(111) CaLa2O6Ti surface (P21/c, monoclinic), outermost layer O, subsurface O and 2 O | r2SCAN | position of filled surface states above the valence band edge 0.26 eV | half the trace of the surface stress tensor (tensile positive) 1.3 N/m
(211) spinel tin nitride surface (Fd-3m, cubic), outermost layer half a layer of Sn2N4, subsurface N | r2SCAN | position of filled surface states above the valence band edge 0.95 eV | half the trace of the surface stress tensor (tensile positive) 0.4 N/m